DFT results

hydroxylated β-Ga2O3(010), with 5.8 terminal OH and 5.8 bridging OH per nm², reaction OH* + N2H4 → NHNH2* + H2O (surface group's replacement), 1.37 nm² cell / r2SCAN+rVV10 (remark: not checked against measurements; the barrier may be largely the molecule's release from another site; the path ends above the lowest product, and the step's own rise may be far lower) / overall barrier (largest rise from any state to a later one, desorption included) 2.20 eV